First-principles data

[optB88-vdW//rev-vdW-DF2] dissociation of adsorbed (CH3)3CNH2 into adsorbed CH3C(CH2)(CH3)NH2 and H on Ru(0001) with 1.9 preadsorbed Cp ligands per nm², A = 1.59 nm² (remark: the same calculation in rev-vdW-DF2 missed its lab check on clean surfaces' barriers; any barrier to entering the layer is left out): TS energy vs. gas-phase reactant = -0.38 eV
[r2SCAN+rVV10//rev-vdW-DF2] surface reaction Ir(CH2CHCH2)3_ads → Ir(CH2CHCH2)2(CH2CCH2)_ads + H_ads on Ir(111) with 3.7 × 10¹⁴ cm⁻² of preadsorbed NH, A = 1.61 nm² (remark: the same calculation in rev-vdW-DF2 missed its lab check on clean surfaces' barriers; counts from the reactant's rearranged layer; the top may be too high, as its layer is in a higher form than the reactant's; the search may have missed a lower arrangement of the layer; the barrier may be too low, as DFT didn't follow the whole path; any barrier to entering the layer is left out): TS energy vs. gas-phase reactant = -0.84 eV
[optB88-vdW//rev-vdW-DF2] reaction Rh(EtCp)(cod)* → Rh(cyclo[C(CHCH3)CHCHCHCH])(cod)* + H* on Rh(211), cod: 1,5-cyclooctadiene (remark: the same calculation in rev-vdW-DF2 missed its lab check): TS energy vs. gas-phase reactant = -2.58 eV
[rev-vdW-DF2] the reaction MoOCl4* → MoCl4* + O* on Mo(110) precovered with 7.1 CH3 per nm², 1.12 nm² cell (remark: this method missed its lab check on clean surfaces' barriers; the barrier may be too high, as the path starts above the reactants' lowest state; the layer rearranges into a higher form than its reference, and a lower one may exist; any barrier to entering the layer is left out): TS energy vs. gas-phase reactant = -2.22 eV